Computed values

Compound & Space group & Case & Theory & Remark & Density of states N(E) averaged over approximately E$_{F}$ ± 0.4 eV [states/eV per atom] \\
\hline
beta-Mn-type Mo$_{3}$Al$_{2}$C & - & Pt atom occupying an Al lattice site (Pt$_{\mathrm{Al}}$), x_Pt = 12.5% & HSE06 & doubtful: the cells may differ in a second way, such as a distortion that only some of them made, so their differences needn't come from the stated change & 0.431 \\
MgScNi & P31m & Co atom occupying a Ni lattice site (Co$_{\mathrm{Ni}}$) (9-fold site), site fraction 1/9 & PBEsol & - & 0.822 \\
ordered BaGa$_{1.5}$Al$_{0.5}$ & Fmmm & - & OFR2 & - & 0.601 \\
NbMo7 & P4/mmm & W substituting for Nb, 1 in 4 & HSE06 & - & 0.410 \\